ωB97M-V//ωB97X-D3(BJ) predicts that the gas-phase dissociative ionization e⁻ + MnCp(CO)2(OH2) → MnCp(CO)(OH2)⁺ + CO + 2 e⁻ (remark: not checked against measurements) has a thermochemical threshold energy at 0 K of 6.60 eV.

PBE0-D3(BJ)//ωB97X-D3(BJ) gives the Cl⁻/NbCl5(thf) DEA channel (gas phase, NbCl4(thf) as the neutral fragment) (thf: tetrahydrofuran) (remark: not checked against measurements) a thermochemical threshold energy at 0 K of -0.64 eV.

CCSD(T)//ωB97X-D3(BJ) gives the gas-phase ion-pair formation e⁻ + GeEt2Cl2 → GeEtCl2⁻ + C2H5⁺ + e⁻ (remark: not checked against measurements) a thermochemical threshold energy at 0 K of 8.53 eV.

r²SCAN-D4//ωB97X-D3(BJ) predicts that the gas-phase dissociative ionization e⁻ + MnCp(CO)(OH2) → Mn(CO)(OH2)⁺ + Cp + 2 e⁻ (remark: not checked against measurements; a ground state's spin is unsure) has a thermochemical threshold energy at 0 K of 9.00 eV.

B2GP-PLYP-D3(BJ)//ωB97X-D3(BJ) predicts that the gas-phase dissociative ionization e⁻ + Zr(NCO)(NMe2)3 → Zr(NCO)(NMe2)2⁺ + NMe2 + 2 e⁻ (remark: not checked against measurements) has a thermochemical threshold energy at 0 K of 9.77 eV.

CCSD(T)//ωB97X-D3(BJ) gives ion-pair production in the gas phase (e + MoCl5(NH2) → NH2⁺ + MoCl5⁻ + e) (remark: not checked against measurements; a large triples correction) a thermochemical threshold energy at 0 K of 8.55 eV.

B2GP-PLYP-D3(BJ)//ωB97X-D3(BJ) gives the gas-phase dissociative ionization e⁻ + SbH(tBu)2 → SbH(tBu) + tBu⁺ + 2 e⁻ (remark: not checked against measurements) a thermochemical threshold energy at 0 K of 8.73 eV.

CCSD(T)//ωB97X-D3(BJ) predicts that the neutral F loss channel in DEA to gaseous TiF4(OH2) leaving TiF3(OH2)⁻ as a loosely bound complex (remark: not checked against measurements; some of this molecule's thresholds have a large triples correction; a ground state's spin is unsure) has a thermochemical threshold energy at 0 K of 4.91 eV.